formula  space group  system  theory  remark  result
NbPtAl2  P4/mmm  +1.5% uniaxial strain along [001]  hybrid DFT (HSE06)  without LO-TO splitting  maximum zone-center phonon frequency (no LO-TO splitting) 343 cm⁻¹
W8Hg  I4/mmm  on the lattice of Ta8Hg  DFT (PBEsol)  -  near-Fermi-level density of states (DOS, window half-width ≈ 0.2 eV) 0.843 states/eV per atom
CuInGeO4  I-4  -  DFT (PBEsol)  -  density 5.146 g/cm3; average nearest-neighbor distance 1.859 Å; lattice parameter along the a axis 5.131 Å; average distance from the Cu site to its 4 nearest neighbors 2.054 Å
Zr2TiAu  P4/mmm  -  r2SCAN-L  -  calculated band gap Eg 0.00 eV
ScTaO2  R3m  on the lattice of ScTaN2  DFT-LDA  -  near-Fermi-level density of states (DOS, window half-width ≈ 0.2 eV) 0.524 states/eV per atom; ⟨vF⟩ 2.733 10⁵ m/s
SnSi6C  P3m1  pressurized to 10 GPa  DFT-LDA  -  mean atomic volume 17.0 Å³/atom
Ta2Nb5  I4/mmm  -  optB88-vdW  -  formation energy from the elements 0.00 eV per atom
ordered HfS1.5Se0.5  Pm  -0.75% isotropic strain within the (100) plane  HSE06+D3  without LO-TO splitting  maximum zone-center phonon frequency (no LO-TO splitting) 331 cm⁻¹
Rb2NaZnF6  Fm-3m  on the lattice of K2NaZnF6  DFT (r2SCAN)  -  lowest Γ-point phonon frequency excluding acoustic modes (imaginary reported as negative) 103.0 cm⁻¹
YZn2SbO6  R3  -  SevenNet-0 (machine-learned potential)  -  bulk modulus K 144 GPa
Li3AgCl4  I-42m  -  PBEsol+D3  without LO-TO splitting  maximum zone-center phonon frequency (no LO-TO splitting) 411 cm⁻¹
MgMn2O3  Immm  -  MACE-MPA-0 (machine-learned potential)  not the ground state  bulk modulus K 155 GPa
ordered Cd0.75Hg0.25S0.25Te0.75  Pm  pressurized to 3 GPa  DFT (PBEsol)  without LO-TO splitting  maximum zone-center phonon frequency (no LO-TO splitting) 271 cm⁻¹
TiCu7  Fm-3m  lattice parameters set to TiIr7 values  r2SCAN+rVV10  -  calculated band gap Eg 0.00 eV
MgNiO2  P4/mmm  -  DFT-LDA  -  total magnetic moment per atom 0.00 μB/atom
Mg6SSe2Te3  Pm  biaxially strained by +2.4% in the (100) plane, cell otherwise fixed  PET-OMAD-S (machine-learned potential)  -  E_strain 9.087 meV atom⁻¹; average of the two in-plane principal stresses (tension taken as positive) 2.014 GPa
Fe2O5  C2/m  -  DFT (PBEsol)  not the ground state  density 4.441 g/cm3; average nearest-neighbor distance 1.758 Å; lattice parameter along the a axis 8.966 Å; unit-cell parameter b 3.594 Å; unit-cell parameter c 5.777 Å; cell angle beta (conventional cell) 129.6 degrees
ZrMoSe4  Pmmn  -  r2SCAN+rVV10  -  formation energy from the elements -0.97 eV per atom
Pb2GeSi2  R-3m  lattice parameters set to Sn2GeSi2 values  hybrid DFT (HSE06)  -  calculated band gap Eg 0.00 eV
wurtzite BeO  P63mc  pressurized to 6 GPa  DFT (r2SCAN)  -  volume strain εV -2.554 %
In2BiTe  R-3m  -  WC  -  near-Fermi-level density of states (DOS, window half-width ≈ 0.2 eV) 0.392 states/eV per atom; ⟨vF⟩ 9.634 10⁵ m/s
ordered CsNa0.5Li0.5Te0.75Se0.25  Fmm2  -  DFT (r2SCAN)  -  mean atomic volume 36.8 Å³/atom
SrMg4S2O3  Cm  -  MACE-MPA-0 (machine-learned potential)  -  formation energy from the elements -2.14 eV per atom
TiAuAl  Immm  -  DFT (PBEsol)  -  mean atomic volume 15.9 Å³/atom